crystal & space group & functional & result \\
\hline
YFeTeO6 & P-31c & r2SCAN+U & sizes of spin moments (with spin-orbit coupling, Fe) 4.02 μB \\
SrAgHg2F8 & I-4m2 & DFT-r2SCAN & hole mass (in the ab plane) 36 m_e \\
C23H14Br2O & P-1 & r2SCAN+rVV10 & calculated least direct gap 2.59 eV \\
Ag10Ge3S11 & P-1 & DFT-r2SCAN & nearest neighbours (Ge–S) 2.18 Å; nearest neighbours (Ag–S) 2.41 Å \\